First-principles data

Formula  Functional  Remark  Vt shift [V]  Thickness gain [Å]  Energy per cation relative to the crystalline oxide [eV]
amorphous SiO2/largely crystalline HfO2 with an oxide layer whose cations are 75% Dy and 25% Rb  r²SCAN  a learned potential made the glass  -0.789  2.646  -0.557
amorphous SiO2/largely crystalline HfO2 with an oxide layer whose cations are 75% Ga and 25% Ge  r²SCAN  a learned potential made the glass  0.175  2.199  0.315
amorphous SiO2/largely crystalline HfO2 with an oxide layer whose cations are 75% Ti and 25% C  r²SCAN  a learned potential made the glass  -0.143  2.799  0.102
amorphous SiO2/largely crystalline HfO2 with an oxide layer whose cations are 50% Be and 50% Sn  r²SCAN  a learned potential made the glass  -0.002  1.899  0.676
amorphous SiO2/largely crystalline HfO2 with an oxide layer whose cations are 50% V and 50% Y  r²SCAN  a learned potential made the glass  -0.261  3.122  -0.210
amorphous SiO2/largely crystalline HfO2 with an oxide layer of 50% B and 50% In  r²SCAN  a learned potential made the glass  -0.071  2.265  0.216
amorphous SiO2/largely crystalline HfO2 with an oxide layer whose cations are 75% Zr and 25% Sn  r²SCAN  a learned potential made the glass  -0.150  2.700  0.458
amorphous SiO2/largely crystalline HfO2 with an oxide layer of 50% Al and 50% Y  r²SCAN  a learned potential made the glass  -0.181  2.247  0.143
amorphous SiO2/largely crystalline HfO2 with an oxide layer whose cations are 75% Ti and 25% Pm  r²SCAN  a learned potential made the glass  -0.133  2.493  -0.045
amorphous SiO2/largely crystalline HfO2 with an oxide layer whose cations are 75% Ti and 25% Tb  r²SCAN  a learned potential made the glass  -0.127  2.480  0.064
UO_x-layered amorphous SiO2/largely crystalline HfO2 stack at a cation areal density of 10.9×10¹⁴ cm⁻²  r²SCAN  a learned potential made the glass; this method failed its lab check  -0.301  6.267  0.376
amorphous SiO2/largely crystalline HfO2 with an oxide layer whose cations are 75% Ta and 25% Sc  r²SCAN  a learned potential made the glass  -0.075  2.997  0.179
a-SiO2/largely crystalline HfO2 stack with a dipole layer of 50% W/50% Yb oxide, 10.9×10¹⁴ cations cm⁻²  r²SCAN  a learned potential made the glass; this method failed its lab check  -0.281  5.118  0.129
amorphous SiO2/largely crystalline HfO2 with an oxide layer whose cations are 75% Y and 25% Rb  r²SCAN  a learned potential made the glass  -1.014  2.660  -0.512
amorphous SiO2/largely crystalline HfO2 with an oxide layer whose cations are 50% Dy and 50% Sm  r²SCAN  a learned potential made the glass  -0.524  2.693  -0.131
amorphous SiO2/largely crystalline HfO2 with an oxide layer whose cations are 50% Li and 50% Ti  r²SCAN  a learned potential made the glass  -0.652  1.685  -0.321